Simulation summary

Calculations on Sr16Ni15RuO48 (P1) with r2SCAN+U (remark: the magnetic order is undecided) yield a net magnetic moment of 0.03 μB/atom.
Calculations on cubic BaSnO3 (Pm-3m) with r2SCAN yield a density of 7.15 g/cm³, an energy above competing phases of -35 meV/atom and a cohesive energy of 5.20 eV/atom. In the lab, it shows a density of 7.24 g/cm³.
With HSE06, we obtain for Ag24RuP23S24 (Cm) a calculated band gap of 0.59 eV.
With r2SCAN, we obtain for L12 NiPt3 a density of 18.70 g/cm³, an energy above competing phases of 15 meV/atom, a cohesive energy of 5.49 eV/atom and a states at Fermi level of 1.30 per eV per atom.
With HSE06, we obtain for BaLu2Te4 (barium lutetium telluride) (Pnma) a calculated band gap of 1.33 eV.
Calculations on Y4GaGe3 (yttrium gallium germanide) (Pmm2) with r2SCAN yield a bulk modulus of 83 GPa.
Calculations on Ba2ZnS3 (Pnma) with r2SCAN yield a density of 4.49 g/cm³, an energy above competing phases of -16 meV/atom and a cohesive energy of 4.36 eV/atom. When Ba2ZnS3 (Pnma) is measured, the density is 4.52 g/cm³ (orthorhombic, calculated from lattice parameters).
With HSE06, we obtain for HfGe2O6 (C2/c) a calculated least direct gap of 5.93 eV.
Calculations on TaRuSi (tantalum ruthenium silicide) (Ima2) with r2SCAN yield an adsorption energy of H by r2SCAN of -0.91 eV, an adsorption energy of OH by r2SCAN of -1.763 eV and an adsorption energy of H less that of OH by r2SCAN of 0.86 eV.
With r2SCAN, we obtain for Dy5Si2BO13 (Pm) a density of 7.33 g/cm³ and an energy above competing phases of 17 meV/atom.
Calculations on a (101) slab of Fe-Zn compound FeZn (P4/mmm) with RPBE yield an adsorption energy of O by RPBE of -0.326 eV.
Calculations on the dilute limit of Tc doping in anti-NiAs-type NbN with r2SCAN yield a heat of solution of Tc on Nb's site of 1.74 eV, a heat of solution of Tc on Nb's site at saturation of 1.74 eV, a change of volume by one atom of Tc on Nb's site of -1.7 Å³ and a binding energy of Tc on Nb's site with a vacancy of 0.27 eV.
Calculations on Pb2MgUO6 (lead magnesium uranium oxide) (P2_1/c) with HSE06 yield a complexity factor of the electrons in HSE06 of 1.6, an electron mass in HSE06, in the lightest direction of 4.82 mₑ, an electron mass in HSE06, in the heaviest direction of 10.53 mₑ, a least vertical distance from the electrons' band to the next, near its edge, in HSE06 of 0.04 eV, an assured complexity factor of the electrons in HSE06 of 1.6 and an assured density-of-states mass of the electrons in HSE06 of 6.88 mₑ.
With r2SCAN, we obtain for the Co-Pd compound Co4Pd3 (R-3m) a net magnetic moment of 1.21 μB/atom.
With r2SCAN, we obtain for interstitial Cl in Ti5NbC4 (C2/m) a binding energy of one added Cl atom of 1.27 eV, a volume that one added Cl atom takes up of 11.9 Å³ and a change of the cell's net moment with one Cl atom added of -1.56 μB.
Calculations on Zn2Al2O5 (zinc aluminum oxide) (R3m) with an optimally tuned hybrid with spin-orbit coupling yield a calculated band gap of 5.40 eV.
Calculations on Mg3WO6 (magnesium tungsten oxide) (R-3) with r2SCAN yield a volume of 10.8 Å³/atom.
With r2SCAN, we obtain for a (112) slab of Sr-Ag-Sn compound SrAg2Sn2 (I4/mmm) a surface energy of 0.66 J/m2.
Calculations on a (111) slab of TaMoB2 (tantalum molybdenum boride) (Amm2) with r2SCAN yield a surface energy of 2.84 J/m2.
With r2SCAN+rVV10, we obtain for the (110) surface of AuSn5Se4 (I4/mmm) a work function of 4.02 eV.
With r2SCAN, we obtain for the (310) surface of MnNb2O6 (Pbcn) a surface energy of 1.01 J/m2.
Calculations on the Hf-Nb-In compound Hf2NbIn (Cmcm) with r2SCAN yield a volume of 20.6 Å³/atom.
With HSE06, we obtain for BaCa2O3 (barium calcium oxide) (P-3m1) a calculated least direct gap of 4.07 eV and a calculated band gap with spin-orbit coupling of 3.85 eV.
With r2SCANh, we obtain for Ga24Al7SbN32 (P1) (no spin) a formation energy of -0.81 eV/atom.
Calculations on the Hf-Cu-Au compound HfCu4Au (F-43m) with r2SCAN yield a density of 12.79 g/cm³, an energy above competing phases of -65 meV/atom, a cohesive energy of 4.51 eV/atom and a states at Fermi level of 0.57 per eV per atom.
Calculations on Hf15RuO32 (hafnium ruthenium oxide) (P1) with r2SCAN yield a shear modulus of 110 GPa and a Young's modulus of 278 GPa.
Calculations on BiIn2Te4 (bismuth indium telluride) (I4/m) with r2SCAN+rVV10 yield a bulk modulus of 20 GPa.
With r2SCAN+rVV10, we obtain for Mo32SeS63 (P3m1) a volume of 18.1 Å³/atom.
Calculations on Sn7SiO16 (Immm) with r2SCAN yield a volume of 11.5 Å³/atom.
With r2SCAN, we obtain for a (01-15) slab of ZrNb2C2 (zirconium niobium carbide) (R-3m) a surface energy of 2.13 J/m2.
With r2SCAN+rVV10, we obtain for the (110) surface of MgCdSe2 (I-42d) an ionization energy of 6.32 eV.
Calculations on CsBi4Se7 (cesium bismuth selenide) (C2/m) with r2SCAN+rVV10 yield a net magnetic moment of 0.00 μB/atom.